Computed values

| Compound | Case | Theory | Remark | P.E. w.r.t. the resting slab and a non-interacting projectile [eV] |
|---|---|---|---|---|
| α-quartz SiO₂(0001) (9.7 geminal silanols per nm²) with 6.3 OH per nm² replaced by F | one impact of a neutral 50 eV Ar atom, incident along the normal, aimed at a point 0.1 Å from the highest Si atom, on a line that passes 1.10 Å from F 0.1 Å above the top and 1.50 Å from O 0.4 Å below the top, slab at 0 K, at the moment of the greatest force on the projectile | RPBE on r2SCAN geometries | not checked against measurements; one trajectory, not a mean | 19.30 |
| clean m-HfO₂(1̄11) | one impact of a neutral 25 eV Xe atom, at normal incidence, lateral offsets 0.80 Å from O (1.2 Å down from the top) and 1.59 Å from Hf (1.2 Å down from the top), surface at 0 K, at F_max on the projectile | PBEsol on r2SCAN geometries | not checked against measurements; one trajectory, not a mean | 11.14 |
| initially bare Si(100), with buckled dimers (p(2×2)), after adding 13.5 F per nm² | one impact of a neutral 75 eV Ar atom, incident along the normal, aimed at a point 0.1 Å from the middle of the widest gap between the top atoms, on a line that passes 1.44 Å from F 0.5 Å below the top and 0.89 Å from Si 3.5 Å below the top, slab at 0 K, at the moment of the greatest force on the projectile | r2SCAN | not checked against measurements; one trajectory, not a mean | 33.19 |
| unsupported monolayer h-BN | one impact of a neutral 50 eV Ar atom, incident at 30° from the normal, on a line that passes 1.01 Å from N at the top and 0.24 Å from B at the top, slab at 0 K, at the moment of the greatest force on the projectile | r2SCAN+rVV10 on r2SCAN geometries | not checked against measurements; one trajectory, not a mean | 16.71 |
| bare alpha-Al₂O₃(0001) | one impact of a neutral 50 eV Ar atom, incident along the normal, aimed at a point 0.1 Å from the highest Al atom, on a line that passes 0.10 Å from Al at the top and 1.61 Å from O 0.1 Å below the top, slab at 0 K, at the moment of the greatest force on the projectile | PBEsol on r2SCAN geometries | not checked against measurements; one trajectory, not a mean | 23.23 |